{"formula": "WNb2", "sg": "P-1", "xc": "HISS", "electronic density of states near the Fermi level (within about 0.2 eV) [states/eV per atom]": 0.749}
{"formula": "LaCu2Ga2", "sg": "I4/mmm", "xc": "LDA", "electronic density of states near the Fermi level (within about 0.2 eV) [states/eV per atom]": 0.589}
{"formula": "ScAgCuIn", "sg": "F-43m", "case": "+2% biaxial strain in the (001) plane, other dimensions held", "xc": "PBEsol", "electronic density of states near the Fermi level (within about 0.2 eV) [states/eV per atom]": 0.396, "Fermi velocity averaged over the Fermi surface [10⁵ m/s]": 5.899, "E(ε) − E(0) [meV atom⁻¹]": 9.112, "⟨σ_∥⟩ (tension positive) [GPa]": 3.967}
{"formula": "Ti3Ru5", "sg": "P-6m2", "case": "on the lattice of Mo3Ru5", "xc": "HSE06", "electronic density of states near the Fermi level (within about 0.2 eV) [states/eV per atom]": 0.736}
{"formula": "LaAg4Zn2", "sg": "I4/mmm", "case": "at the lattice parameters of LaAg4Al2", "xc": "r2SCAN", "electronic density of states near the Fermi level (within about 0.2 eV) [states/eV per atom]": 0.467}
{"formula": "ScFeGa5", "sg": "P4/mmm", "xc": "MS1", "electronic density of states near the Fermi level (within about 0.2 eV) [states/eV per atom]": 0.451}
{"formula": "VMo", "sg": "P4/nmm", "xc": "LDA", "electronic density of states near the Fermi level (within about 0.2 eV) [states/eV per atom]": 0.673, "Fermi velocity averaged over the Fermi surface [10⁵ m/s]": 6.058}
{"formula": "MgCuSe2", "sg": "Cm", "xc": "HSE06", "electronic density of states near the Fermi level (within about 0.2 eV) [states/eV per atom]": 0.369}
{"formula": "Nb3MoRu2", "sg": "P4/mmm", "xc": "HSE12s", "remark": "doubtful", "electronic density of states near the Fermi level (within about 0.2 eV) [states/eV per atom]": 0.455}
{"formula": "ZrAuZn", "sg": "P63/mmc", "xc": "LDA", "electronic density of states near the Fermi level (within about 0.2 eV) [states/eV per atom]": 0.441}
{"formula": "ZrTe2", "sg": "R-3m", "case": "uniaxial strain ε = -1.2% along [11-20]", "xc": "r²SCAN+D3(BJ)", "electronic density of states near the Fermi level (within about 0.2 eV) [states/eV per atom]": 0.226, "Fermi velocity averaged over the Fermi surface [10⁵ m/s]": 4.485, "E(ε) − E(0) [meV atom⁻¹]": 1.069, "σ_uniaxial (tensile > 0) [GPa]": -0.800}
{"formula": "YV2Al4", "sg": "I4/mmm", "xc": "mBEEF", "electronic density of states near the Fermi level (within about 0.2 eV) [states/eV per atom]": 0.550}
{"formula": "Y3CuSe6", "sg": "P-1", "xc": "r²SCAN+D3(BJ)-ATM", "electronic density of states near the Fermi level (within about 0.2 eV) [states/eV per atom]": 0.158}
{"formula": "Ni3In", "sg": "Pm-3m", "case": "+2.4% uniaxial strain along [001]", "xc": "r²SCAN+rVV10", "electronic density of states near the Fermi level (within about 0.2 eV) [states/eV per atom]": 0.696, "Fermi velocity averaged over the Fermi surface [10⁵ m/s]": 2.901, "spin polarization near the Fermi level [%]": -63.56, "maximum local spin moment [μ_B]": 0.370}
{"formula": "CoAu3", "sg": "R-3m", "xc": "OFR2", "electronic density of states near the Fermi level (within about 0.2 eV) [states/eV per atom]": 0.578, "Fermi velocity averaged over the Fermi surface [10⁵ m/s]": 5.252, "spin polarization near the Fermi level [%]": -51.22, "maximum local spin moment [μ_B]": 1.979}
{"formula": "ThCr2Si2-type LaCo2Si2", "xc": "r²SCAN+rVV10", "electronic density of states near the Fermi level (within about 0.2 eV) [states/eV per atom]": 0.588}
{"formula": "Ti3W5", "sg": "Pmm2", "xc": "PBEsol", "electronic density of states near the Fermi level (within about 0.2 eV) [states/eV per atom]": 1.099, "G_H [GPa]": 37.32, "VRH Young's modulus [GPa]": 106.3, "Poisson's ratio (Voigt–Reuss–Hill average)": 0.424, "longitudinal wave speed c_L in a polycrystal [km s⁻¹]": 4.516, "transverse elastic wave velocity in the polycrystal [km s⁻¹]": 1.640}
{"formula": "InGaAsSb", "sg": "P4mm", "case": "+1.5% biaxial strain in the (001) plane", "xc": "LDA (VWN)", "electronic density of states near the Fermi level (within about 0.2 eV) [states/eV per atom]": 0.382, "Fermi velocity averaged over the Fermi surface [10⁵ m/s]": 7.864}
{"formula": "Hf2Au3Li", "sg": "P4mm", "xc": "PBEsol", "electronic density of states near the Fermi level (within about 0.2 eV) [states/eV per atom]": 0.536, "G_H [GPa]": 33.17, "VRH Young's modulus [GPa]": 91.98, "elastic stiffness constant C11 [GPa]": 147.6, "elastic stiffness constant C12 [GPa]": 137.9, "elastic stiffness constant C13 [GPa]": 103.4}
{"formula": "rock-salt HfC", "xc": "LDA", "electronic density of states near the Fermi level (within about 0.2 eV) [states/eV per atom]": 0.141}
{"formula": "fluorite-type CoSi2", "sg": "Fm-3m", "case": "+1% biaxial strain in the (001) plane", "measured": "unstrained CoSi2 (Fm-3m): plasma energy = 5.8 eV (optical)", "xc": "r2SCAN", "electronic density of states near the Fermi level (within about 0.2 eV) [states/eV per atom]": 0.328, "Fermi velocity averaged over the Fermi surface [10⁵ m/s]": 7.740, "Drude plasma energy ħω_p averaged over directions [eV]": 6.478, "basal-plane Drude plasma energy ħω_p [eV]": 6.530, "Drude ħω_p (c-axis component) [eV]": 6.372, "mean ρ_0 × λ over crystal directions [10⁻¹⁶ Ω m²]": 9.412}
{"formula": "Ti2CSi", "sg": "Pmc21", "xc": "HSE06", "electronic density of states near the Fermi level (within about 0.2 eV) [states/eV per atom]": 0.128}
{"formula": "hcp In", "sg": "P63/mmc", "xc": "r²SCAN+rVV10", "electronic density of states near the Fermi level (within about 0.2 eV) [states/eV per atom]": 0.458, "Fermi velocity averaged over the Fermi surface [10⁵ m/s]": 14.32}
{"formula": "Nb2W3Mo4", "sg": "P-3m1", "case": "under biaxial strain of -0.5% in the (0001) plane", "xc": "r2SCAN", "electronic density of states near the Fermi level (within about 0.2 eV) [states/eV per atom]": 0.431, "E(ε) − E(0) [meV atom⁻¹]": 1.059, "⟨σ_∥⟩ (tension positive) [GPa]": -2.018}